Simulation summary

When the etch step (*C)2CH2 → the surface without it + CH2(g) (CH2 leaving; once the site has reacted with 1 H2) on diamond(111), with one H on each top C atom (0.88 nm² cell) is calculated with HSE06-D3(BJ)//r²SCAN+rVV10 (remark: its k-points omit Γ, so the gap may be too wide), the vacuum-referenced energy of the slab's lowest unoccupied state after reaction and desorption of any volatile product is -0.92 eV. When tetragonal (P42/nmc) Hf0.5Zr0.5O2 co-doped with Ga on 3.12% and Sc on 3.12% of the cation sites, with compensating vacancies on 1.56% of the O sites (fully relaxed, single Hf15Zr15GaScO63 SQS) is calculated with PBEsol (remark: not checked against measurements; the tetragonal cell is distorted, and is tetragonal only on average), the ε_∞ (mean) is 5.30. When an F atom (bonded to W; one of 2 alike) of intact adsorbed WF6 on clean monoclinic HfO2(001) surface (adsorbed at a surface density of 0.95 × 10¹⁴ per cm²) is calculated with PBEsol ΔSCF on r²SCAN+rVV10 geometries (remark: not checked against measurements; the surface is metastable, as it has a lower form; at best metastable, as a reacted form is lower; a bond of the surface opens; less sure, as electrons probably drifted into a level that the hole pulls down), the F 1s binding energy shift relative to F bonded to W in gas-phase WF6 is -1.40 eV. We ran r²SCAN+rVV10 on one NH3 molecule in silicon-rich hydrogenated amorphous silicon nitride (SiN:H) with 13% H (modelled as Si52N56H16) (at one cell's bottleneck, centred 1.74 Å from the nearest atom of the undisturbed glass, closest contact H to N 1.57 Å, at the transition state) (remark: the glass is a bond-switching model; for the intact gas, which may also react with the glass; the gas reacts beyond the saddle; a lower path may be missing) and found that its rigid-host harmonic frequency ω of guest mode 7 (in descending order of frequency) is 1050 1/cm, its rigid-host harmonic frequency ω of guest mode 8 (in descending order of frequency) is 850 1/cm, its rigid-host harmonic frequency ω of guest mode 9 (in descending order of frequency) is 650 1/cm, its rigid-host harmonic frequency ω of guest mode 10 (in descending order of frequency) is 580 1/cm and its rigid-host harmonic frequency ω of guest mode 11 (in descending order of frequency) is 470 1/cm. We ran r2SCAN on an O vacancy with added H and OH near the interface of SiO2 on Si(001) (model 3) (0.4 Å deep in a-SiO2, measured from interface 1) (remark: one site in one model; one charge is only metastable; a lower structure may be missing; its depth differs with its charge; the same calculation in HSE06 missed its lab check) and found that its thermodynamic transition level ε(+2/0) relative to the Si valence band maximum is -0.77 eV. When the scandium–vacancy complex (Sc_Mg–V_O) in MgO (charge 0, spin 1/2, about C2v symmetry, nucleus: Sc with 5 O at 2.13 to 2.25 Å, part of the defect and with the most spin) is calculated with HSE06 (remark: transition-metal guests' couplings missed their lab check; the orbital term is left out, and may be large), the isotropic component of the ⁴⁵Sc hyperfine interaction is -52.8 MHz and the anisotropic hyperfine constant b of ⁴⁵Sc (A∥ = a + 2b) is -34.5 MHz. We ran rev-vdW-DF2 on N2 coadsorbed with EtCp on Rh(111) (EtCp preadsorbed at 1.9 nm⁻²) (surface cell area 1.57 nm²) and found that its net QTAIM charge on the adsorbate is -0.28 e, its work-function difference between the surface with and without the adsorbate is 0.13 eV and its top harmonic vibrational frequency of the adsorbed species is 2088 1/cm. When a Zn atom (neighbours O at 1.90, 2.00 and 2.04 Å; H at 1.66 Å; nearest metal Ga at 2.80 Å; 1.66 Å from the defect) at an O vacancy with one H 3.5 Å away (charge -1; as H on metal; the missing O was bonded to 1 In and 3 Zn; the metals nearest to the vacant site are In at 1.6 Å, In at 1.8 Å, Zn at 2.0 Å, Zn at 3.6 Å and In at 3.9 Å) in a-InGaZnO4 (cooling rate 270 K/ps) is calculated with LAK on r²SCAN geometries (remark: such values missed their lab check; a learned potential made the glass; metals trap two of the electrons, and in HSE06 such forms are almost never as stable as charge +1; includes a lasting rearrangement of the glass), the ⁶⁷Zn quadrupolar coupling constant C_Q is -21.5 MHz and the asymmetry parameter η of the electric field gradient tensor is 0.42. When rock salt Zn0.67Mg0.33O with Ca on 16.7% of the cation sites (stress-free, one quasi-random Zn24Mg16Ca8O48 cell) is calculated with HSE06 on r²SCAN+rVV10 geometries (remark: the same calculation in r2SCAN+rVV10 missed its lab check), the energy relative to the wurtzite-type (B4) structure is 54.7 meV per formula unit. We ran r2SCAN on Bi at the Σ3 (112)[1-10] symmetric tilt grain boundary in bcc Mo (one solute atom per 0.73 nm²) (remark: this method missed its lab check) and found that its solute segregation energy to the lowest-energy site from a substitutional site in bulk Mo (negative if bound) is -0.47 eV. When an O atom (bonded to 2 Ga and 1 Zn; 3.36 Å from the defect) at two interstitial H from a split H2 (charge 0; as one H on metal and a hydroxyl; the metals nearest to either H are In at 1.9 Å, Zn at 2.4 Å, Zn at 2.4 Å, Zn at 2.5 Å and Zn at 2.5 Å) in amorphous In-Ga-Zn oxide (In:Ga:Zn = 2:1:2) is calculated with HSE06 on r²SCAN geometries (remark: such values missed their lab check; a learned potential made the glass), the ¹⁷O quadrupolar coupling constant C_Q is 3.95 MHz. We ran HSE06-D3//r²SCAN+rVV10 on GaN(0001) with NH2 on three of every four top Ga atoms and NH3 on the fourth, with adsorbed SiH3(NiPr2) (molecularly adsorbed at 0.95 per nm²) (remark: not checked against measurements; the slab has an unscreened polarization field) and found that its adsorption energy (negative if bound) is -0.56 eV. We ran RPBE//rev-vdW-DF2 on CHOH* → CH* + OH* on Hf/N-terminated HfN(100) and found that its activation barrier relative to the adsorbed reactant is 0.48 eV. We ran rev-vdW-DF2 on an ordered monolayer of the phosphonic acid C12H24F3O3P (R-PO(OH)2 → RPO3H* + ½ H2, R = 12,12,12-trifluorododecyl) on unfunctionalized NiAl(110) (remark: this kind of calculation missed its lab check) and found that its molecular areal density of lowest energy per molecule (candidates 2.89, 3.46 and 4.33) is 4.33 molecules/nm². When substitutional gallium on the phosphorus site (Ga_P) in InP (charge 0, spin 1, about C3v symmetry, nucleus: P with 4 In at 2.56 to 2.57 Å, 4.18 Å from the atom with the most spin, mean of 6 alike) is calculated with r²SCAN on HSE06 geometries (remark: the ground state is unsure; the isotropic part lacks core polarization), the isotropic ³¹P hyperfine coupling constant is 41.3 MHz and the axial hyperfine parameter b of phosphorus-31 (with A∥ = a + 2b) is 12.6 MHz. When an O atom (in CO; bonded to C) of reacted Mo(CO)6 (split into C5MoO5 (on N and Si) and CO (on N and Si)) on clean β-Si3N4(0001) slab (adsorbed at a surface density of 0.67 × 10¹⁴ per cm²) is calculated with HSE06 ΔSCF on r²SCAN+rVV10 geometries (remark: not checked against measurements; the surface is metastable, as it has a lower form; other products may be lower; less sure, as electrons probably drifted into a level that the hole pulls down), the core-level O 1s binding-energy shift relative to O bonded to C in gaseous hexacarbonylmolybdenum is -3.08 eV. We ran HSE06 on F on O's site next to Mg on Hf's site in HfZrO4 in Pc (polar orthorhombic phase, Hf and Zr in alternate (001) planes, charge 0, spin 1/2, on the O site with 1 Hf and 2 Zr at a mean 2.11 Å, about C1 symmetry, nucleus: Hf with 7 O at 2.02 to 2.26 Å, 2.26 Å from the atom with the most spin) (remark: this charge is never the stable one) and found that its net unpaired spin inside the atomic Voronoi polyhedron is -0.011 electrons, its p-projected spin magnetization within the atom's PAW sphere is -0.001 electrons and its d-projected spin magnetization within the atom's PAW sphere is -0.011 electrons. We ran ωB97M-V/SMD//B3LYP-D4 on the aqueous cleavage of the Si-H bond of Si(GeH3)3-H (a cluster model of SiGe) by F⁻ with NH4⁺ (3 further explicit waters, etchant at 1 mol/L, its parts already together, associative path) (remark: this method missed its lab check) and found that its activation free energy at 25 °C (largest rise from the reactants or any earlier minimum) is 105.3 kJ mol⁻¹ and its log10 of the pseudo-first-order Eyring rate constant per bond in s⁻¹ at 25 °C and 1 mol/L preassociated etchant is -5.7. When the reaction SiH2Cl* → SiH2* + Cl* (decomposition of an adsorbed fragment; the group's Cl moves to a surface Si atom that is three or more bonds from its site, and its Si atom bonds to a surface Si atom that is two bonds from its site) at the two atoms of one dimer (Si-SiH2Cl and Si-Cl) on otherwise clean Si(001)-2×1 at ε∥ = −3.0% (2.22 nm² surface cell) is calculated with transition-state theory on HSE06-D3(BJ)//r²SCAN+rVV10 (remark: r2SCAN+rVV10 missed its lab check on barriers; a state with two lone dangling bonds may have a lower, spin-polarized form; the reference surface relaxed to a lower form), the log10 of the rate constant in s⁻¹ at 400 °C is 9.1, the log10 of the rate constant in s⁻¹ at 600 °C is 9.7, the log10 of the rate constant in s⁻¹ at 800 °C is 10.0 and the log10 of the rate constant in s⁻¹ at 1000 °C is 10.3. We ran ωB97M-V/SMD//B3LYP-D4 on the fourth intermediate in the aqueous oxidation of the Ge-Si bond of GeH(OH)2-SiH3 (a cluster model of SiGe) by H2O2 with F⁻ (3 further explicit waters, etchant at 1 mol/L, its parts already together, multistep oxidation; at this point: with the bond broken and nothing in its place) and found that its intrinsic atomic orbital (IAO) charge on the Ge center is 0.41 e and its net atomic charge of the leaving Si from IAO population analysis is 1.02 e. We ran RPBE//r²SCAN+rVV10 on the reaction O-ZnCl* + Sb(SiMe3)3 → O-Zn(Sb(SiMe3)2)* + SiMe3Cl (ligand swap with a co-reactant; following O-H* + ZnCl2 → O-ZnCl* + HCl; the grafted Zn is bonded to one O and one OH of the surface) on α-cristobalite SiO2(101) surface with a single-silanol density of 4.9 nm⁻² (1.63 nm² surface cell) (remark: not checked against measurements) and found that its adsorption energy of the reactant before it reacts (negative values mean binding) is -0.17 eV, its reaction energy from separated reactants to separated products is -0.23 eV, its reaction energy at the most stable site found, from separated reactants to separated products is -0.29 eV, its reaction energy to the adsorbed product state, referenced to the separated reactants, before desorption is -0.06 eV and its E_des of the gaseous product is -0.17 eV. When gaseous ZnMe(tBu) (name: (tert-butyl)(methyl)zinc) is calculated with binary-encounter-Bethe (BEB) theory on G0W0 levels//ωB97X-D3(BJ) (remark: not checked against measurements), the total electron-impact ionization cross section at 70 eV is 18.3 Å², the total electron-impact ionization cross section at 100 eV is 17.9 Å², the total electron-impact ionization cross section at 200 eV is 14.6 Å², the total electron-impact ionization cross section at 500 eV is 8.91 Å² and the total electron-impact ionization cross section at 1000 eV is 5.54 Å². When an added Al atom (bonded to 5 O at 1.78 to 1.97 Å; 2.4 Å into the monoclinic ZrO2(010) from the electrode's outer plane) at Al on N's site (2.4 Å into the monoclinic ZrO2(010) from the electrode's outer plane) in a stack of metal-insulator-metal stack of monoclinic (010) ZrO2 with (001) TiN electrodes is calculated with r2SCAN (remark: one small model of the interface; the stack has a lower, rebuilt form; includes a wider rearrangement of the stack; atoms move off their sites; the stack's own moments are left out), the ground-state atoms-in-molecules (AIM) charge on Al is 2.53 e and the number of extra electrons on the core-ionised atom in bands within approximately 1 eV of the Fermi level is 0.08. When an O atom (bonded to 1 In and 3 Zn at 1.96 to 2.18 Å) in amorphous indium zinc oxide with an atomic In:Zn ratio of 1:2 (defect-free, melt-quenched sample 4) is calculated with HSE06 on r²SCAN geometries (remark: such values missed their lab check; a learned potential made the glass), the ¹⁷O quadrupolar coupling constant C_Q is -2.27 MHz.